Calculated properties

Q: What does rev-vdW-DF2 give for atomic I adlayer on Si-terminated NiSi₂(111) (1.15 nm² cell) (remark: not checked against measurements)?
A: The mean formation energy per adsorbate (6.1 per nm², against I2(g)) is -1.19 eV, the mean formation energy per adsorbate (6.9 per nm², against I2(g)) is -1.14 eV and the mean formation energy per adsorbate (7.8 per nm², against I2(g)) is -1.12 eV.

Q: What does r2SCAN-D4//ωB97X-D3(BJ) give for gaseous InCl(OH) (name: chloro(hydroxo)indium) (remark: not checked against measurements)?
A: The vertical ionization energy is 8.92 eV, the adiabatic ionization energy is 8.04 eV, the vertical electron affinity is 2.18 eV, the adiabatic electron affinity is 2.81 eV and the anion vertical detachment energy is 3.21 eV.

Task: estimate the r2SCAN + SOC + Boltzmann transport with a constant relaxation time result for D022 HfGa3 (I4/mmm) (r2SCAN structure) (remark: the same calculation in r2SCAN missed its lab check on Hall coefficients for a constant mean free path; the mean Hall coefficient's sign depends on the scattering that is assumed).
Answer: ordinary weak-field Hall coefficient at 295 K (negative if electron-like) (field along a) -0.433 ×10⁻¹⁰ m³/C, ordinary weak-field Hall coefficient at 295 K (negative if electron-like) (field along c) 0.563 ×10⁻¹⁰ m³/C and ordinary weak-field Hall coefficient at 295 K (negative if electron-like) (averaged over directions) -0.101 ×10⁻¹⁰ m³/C

Q: What does TASK on r2SCAN+rVV10 geometries give for a short-circuited metal-insulator-metal stack of hexagonal wurtzite AlN(0001) with IrO₂-terminated SrIrO₃(001) on both sides (8 cation planes thick, cubic perovskite SrIrO3 strained to fit the film, single domain) (remark: not checked against measurements; an electrode reconstructed; an interface reacted)?
A: The out-of-plane electric field in the film (negative if it opposes the polarization) is -3.1 MV/cm.

Q: What does transition-state theory on r2SCAN+rVV10 give for tricarbonyl(2,3-dimethylbutadiene)ruthenium adsorbed on a full inhibitor layer of (dimethylamino)trimethylsilane (bound by SiMe3(NMe2) + H* → SiC3H9* + C2H7N; 0.7 per nm²) on model SiOCH: methylated a-SiO₂, 2.8 Si-CH₃ nm⁻², 1.4 OH nm⁻² (1.45 nm² cell, gas at 10 Pa) (remark: not checked against measurements; one patch of a glass that a learned potential made; the slab may have a lower form; with estimated vibrations)?
A: The log10 of the equilibrium fractional coverage by the intact molecule, ignoring reactions (250 °C) is -9.6.

Task: estimate the RPBE on r2SCAN+rVV10 geometries result for a SrIrO₃/t-BaTiO₃ (P4mm)/SrIrO₃ (001) junction with SrO-terminated electrodes at zero bias (short circuit) (17 cation planes thick, ending in TiO2, cubic perovskite SrIrO3 strained to fit the film, abrupt single-domain model) (remark: not checked against measurements; a band edge may be pinned at the Fermi level).
Answer: out-of-plane electric field in the film (negative if it opposes the polarization) -1.8 MV/cm

Task: estimate the scalar-relativistic MP2 result for a single gas-phase pair of neutral Ti and Ge atoms (lowest electronic state found, relative to the separate atoms) (remark: not checked against measurements).
Answer: interaction energy (0.25 Å apart) 7673.5 eV, interaction energy (0.3 Å apart) 4975.7 eV, interaction energy (0.35 Å apart) 3414.9 eV, interaction energy (0.4 Å apart) 2442.2 eV, interaction energy (0.45 Å apart) 1713.5 eV and interaction energy (0.5 Å apart) 1215.6 eV

Task: estimate the LAK on r2SCAN geometries result for the F-43m InP host with magnesium incorporated at 3.12% of the indium lattice positions (6.1×10²⁰ cm⁻³) (periodic array of neutral dopants, at the undoped r2SCAN+rVV10 lattice, no spin-orbit coupling) (remark: not checked against measurements).
Answer: Fermi level below the valence band edge 0.158 eV and Fermi level below the conduction band edge 1.799 eV

Task: estimate the r2SCAN ΔSCF on r2SCAN+rVV10 geometries result for an O atom (in C2CoNO3; bonded to C; one of 2 alike) of reacted Co(CO)3(NO) (split into C2CoNO3 (on Rh) and CO (on Rh)) on bare Rh(111) (coverage 1.01 per nm²) (remark: not checked against measurements; other products may be lower).
Answer: core-level O 1s binding-energy shift (relative to O bonded to C in gaseous Co(CO)3(NO), after adding the adsorbate-free surface's work function) -3.83 eV, initial-state part of the O 1s shift (relative to O bonded to C in gaseous Co(CO)3(NO), after adding the adsorbate-free surface's work function) -0.87 eV and final-state (screening) part of the O 1s shift (relative to O bonded to C in gaseous Co(CO)3(NO), after adding the adsorbate-free surface's work function) -2.96 eV

Task: estimate the ωB97X-D3(BJ) result for gaseous SnH(NMe2)2⁻ (singlet, anion of: bis(dimethylamido)hydridotin).
Answer: Hirshfeld charge on the Sn atom 0.04 e, Hirshfeld charge on the lone H on the central Sn -0.19 e, least positive Hirshfeld charge on one dimethylamido ligand -0.43 e and most positive Hirshfeld charge on one dimethylamido ligand -0.42 e

Task: estimate the DD-PBE0 on HSE06 geometries result for a nearest-neighbor Si(Al)–V(O) pair in α-Al₂O₃ (R3̄c) (charge 0, spin 1/2, about C1 symmetry) (remark: this charge is never the stable one).
Answer: net spin on all the Al atoms 0.42 electrons, net spin on all the O atoms 0.33 electrons and net spin on all the Si atoms 0.25 electrons

Task: estimate the r2SCAN meta-GGA result for gadolinium-doped wurtzite AlN (16.7% of cation sites) ((0001) film at +2% biaxial strain, one quasi-random Al40Gd8N48 cell) (remark: not checked against measurements).
Answer: static permittivity perpendicular to c (at fixed strain) 9.78 and static permittivity along c (at fixed strain) 11.99

Task: estimate the rev-vdW-DF2 result for Al(Me-amd)(CH3)2 adsorbed on Co(0001) (Me-amd: N,N'-dimethylacetamidinate).
Answer: zero-point energy change on adsorption 0.04 eV, net Bader charge on the adsorbate 0.06 e, work function change on adsorption (one adsorbate per 0.85 nm²) -1.34 eV and highest harmonic wavenumber of the adsorbate 3080 cm-1

Task: estimate the r2SCAN meta-GGA result for a S(P) center in zincblende BP (F4̄3m) (charge +1).
Answer: on-site force constant of S (in any direction) 17.8 eV/Å²

Task: estimate the r2SCAN+rVV10 result for the reaction N-H* + Ru(EtCp)(NC4H4) → N-Ru(EtCp)* + pyrrole (Ru(EtCp)(NC4H4) = (ethylcyclopentadienyl)(pyrrolyl)ruthenium) at a full inhibitor layer of acetic acid (bound by AcOH + NH2* → C2H3O2* + NH3; 4.3 per nm²) on NH₂/NH-terminated amorphous Si₃N₄ (4.3 NH₂/nm², 4.3 NH/nm²) (1.16 nm² cell) (remark: not checked against measurements; its edge-sharing tetrahedra may be unusually reactive; one patch of a glass that a learned potential made; the slab has a lower form).
Answer: transition-state energy (relative to the separated reactants) 1.34 eV, activation barrier (from the adsorbed state) 2.20 eV, shift of the transition-state energy by the inhibitor (inhibited less uninhibited surface, each at its best site) 1.07 eV, reaction energy (from the separated reactants to the adsorbed products) 0.72 eV and reaction energy (from the separated reactants to the separated products) 1.87 eV

Q: What does r2SCAN + Boltzmann transport with a constant relaxation time give for B2 YAu (Pm-3m) (r2SCAN structure) (remark: this method missed its lab check on Hall coefficients for a constant mean free path)?
A: The ordinary weak-field Hall coefficient at 295 K (negative if electron-like) is 0.530 ×10⁻¹⁰ m³/C.

Q: What does RPBE//r2SCAN+rVV10 give for the reaction Si2H6(g) → SiH3* + SiH3* (dissociative adsorption; SiH3 goes to the Ge atom and SiH3 to the Sn atom) at the two atoms of one dimer (bare Ge and bare Sn) on otherwise H-covered Ge(001)-2×1 (2.56 nm² cell) (remark: r2SCAN+rVV10 missed its lab check on barriers)?
A: The activation barrier (from the adsorbed state) is 0.62 eV, the transition-state energy (relative to the separated reactants) is 0.83 eV, the reverse barrier is 1.75 eV and the overall barrier (largest rise from any state to a later one) is 0.83 eV.

Task: estimate the rev-vdW-DF2 result for the reaction TiF4* + AlI2* → AlFI2* + TiF3* on Al-terminated γ-TiAl(110) (remark: this method missed its lab check).
Answer: activation barrier from the separately adsorbed reactants 0.61 eV

Q: What does HSE06 on r2SCAN+rVV10 geometries give for Al₀.₆₇Sc₀.₃₃N:La (8.33 cat%), layered hexagonal structure with the layers fixed flat (clamped to the wurtzite phase's (0001) plane at -1% biaxial strain, one quasi-random Al28Sc16La4N48 cell) (remark: not checked against measurements)?
A: The highest filled level relative to the wurtzite film's (aligned at the anions) is 0.77 eV and the lowest empty level relative to the wurtzite film's (aligned at the anions) is -0.90 eV.

Task: estimate the DFT (PBEsol) result for Si substituting for Ti at the coincidence interface of C54 TiSi2(001) with Ru(0001) (one antisite atom per 0.79 nm², matched at 1:3 surface cells, rotated by 29.9°, Ru strained by 2% and 1.4%, with a the shortest axis and c the longest) (remark: the same calculation in r2SCAN missed its lab check; an idealized interface, with no sites tried inside the Ru; the conductor would break within itself first).
Answer: Rice-Wang change in the work of separation per antisite atom (negative if embrittling) (antisite atom on the Ru fracture surface) -1.41 eV

Q: What does ωB97M-V/SMD//B3LYP-D4 give for the first intermediate in the aqueous cleavage of the Si-O bond of Si(OCH3)2(CH2OC(O)(CH2CH2CH3))-OCH3 by acid hydrolysis with H3O⁺ (3 further explicit waters, etchant at 1 mol/L, associative path; at this point: adduct)?
A: The Si-O Wiberg bond order (bond to the leaving group) is 0.74, the intrinsic atomic orbital charge on the central Si is 1.74 e and the intrinsic atomic orbital charge on the leaving O is -0.75 e.

Q: What does B2GP-PLYP-D3(BJ)//ωB97X-D3(BJ) give for gaseous IrOF3⁻ (quartet, anion of: trifluorooxoiridium) (remark: a ground state's spin is unsure)?
A: The electronic energy of the doublet relative to the quartet is -0.24 eV.

Task: estimate the PBEsol on r2SCAN+rVV10 geometries result for silicon substituting for gallium at the 180-degree domain wall on (213̄0) in wurtzite GaN (an IDB* with a kink every 2½ cells, whose step moves those kinks, charge +1, one defect per 87 Å² of wall) (remark: not checked against measurements; uncorrected for its images' field, which can attract the wall).
Answer: barrier for the wall to step through the defect (easier direction) 1.521 eV, barrier for the wall to step through the defect (harder direction) 1.522 eV, highest overall climb for the wall to pass the defect (easier direction) 1.521 eV and highest overall climb for the wall to pass the defect (harder direction) 1.579 eV

Q: What does r2SCAN-D4//PBE0-D3(BJ) give for the gas-phase reaction Ga(iPr)Cl2 → GaHCl2 + propene (remark: the same calculation in ωB97M-V missed its lab check)?
A: The activation enthalpy at 298 K (one step) is 182.1 kJ/mol.